DFT results

Formula	Space group	Case	Functional	Result
AgBr$_6$Rb$_2$Sc	P4/mmm	P4/mmm order with 33% unlike pairs	GGA-PBEsol	calculated energy gap 0.00 eV
Ge$_2$SiSn	Pmm2	-3% biaxial strain in the (010) plane, other dimensions held	GFN1-xTB (tight binding)	E(ε) − E(0) 23.06 meV per atom; average of the two in-plane principal stresses (tension taken as positive) -5.058 GPa